Calculated properties

At the r2SCAN level, silicon arsenide (SiAs) [P-3m1, No. 164] shows a net magnetization of 0.00 Bohr magnetons per atom.
At the r2SCAN level, BaGdCuO2(BO3) [P4bm] shows a net magnetization of 0.00 Bohr magnetons per atom.
According to r2SCAN, Ti2Ni2InSb (titanium nickel indium antimonide) [R3m, No. 160] has a formation energy per atom of -0.49 eV/atom.
In experiments on ZnFe2O4 (spinel, Fd-3m), the density is 5.4 g/cm³ (X-ray density). According to r2SCAN+U, zinc ferrite (ZnFe2O4) [I-42d, No. 122] has a D_calc of 4.63 g/cm^3 and a formation energy with respect to competing phases of 64 meV per atom.